Calculated properties

LDA predicts that MnLaNP (space group P4/nmm, #129) ((001) biaxial strain, ε_∥ = +3%, ε_⊥ = 0) has a net spin moment of 0.08 μB per atom.

LDA gives CaMgCoGa2 (space group P4/mmm) (remark: doubtful: the smearing may have much effect on the result) a net spin moment of 0.00 μB per atom.

revTPSS gives SnIrCoMg (space group F-43m, #216) ((110) biaxial strain, ε_∥ = +3%, ε_⊥ = 0) a net spin moment of 0.16 μB per atom.

sX-LDA gives Magnéli phase V9O17 a net spin moment of 0.42 μB per atom.